First-principles data

Within PBEsol, ordered Sn₀.₅Si₀.₅O₂ in P-3m1 is found to have a density ρ of 2.661 g/cm³, a mean nearest-neighbour distance of 1.731 Å, a unit cell dimension a of 5.546 Å, a c-axis length of 9.875 Å and an average of the 4 shortest interatomic distances from the Sn site of 1.876 Å. When MgTe (wurtzite, P63mc) at ambient pressure is measured, the density is 3.85 g/cm³. Within PBE, the magnesium telluride MgTe in P6₃mc (pressurized to 1.5 GPa) is found to have a unit cell dimension a of 4.544 Å, a c-axis length of 14.81 Å, a density ρ of 3.811 g/cm³, a mean nearest-neighbour distance of 2.780 Å, a d_min(Te–first shell) of 2.778 Å and a distance from Te to its farthest first-shell neighbor of 2.783 Å. Within PBEsol, Pt2PdNiSi4 in Pm (+0.75% biaxial strain in the (001) plane) is found to have a density of states within about 0.2 eV of the Fermi energy of 0.254 states/eV per atom, a strain-induced change in total energy of 1.260 meV per atom and a half-trace of the in-plane stress tensor (compression negative) of 2.028 GPa. ordered CdS₀.₅Se₀.₂₅Te₀.₂₅ in Pm (pressurized to 2 GPa) was studied in PET-OMAD-S (machine-learned potential), where its V/N equals 26.8 Å³ per atom. the lutetium scandium aluminum oxide LuScAl₂O₆ in Fm-3m was studied in PW91, where its CBM effective mass equals 0.66 m_e. the bismuth scandium titanium oxide Bi₂ScTiO₆ in I4/m was studied in PBE, where its total density of states (TDOS) at EF equals 0.339 states/eV per atom. Within MACE-MPA-0 (machine-learned potential), BaCaCr2O6 in P4/mmm (-2% biaxial strain in the (001) plane) (remark: not the ground state) is found to have a V/N of 11.8 Å³ per atom. Within PBE, the tungsten sulfide WS₃ in P4/nmm is found to have an elastic tensor component C11 of 84.10 GPa, an elastic tensor component C12 of 45.43 GPa, an elastic tensor component C13 of 1.37 GPa, an elastic tensor component C33 of 3.16 GPa and an elastic tensor component C44 of -0.40 GPa.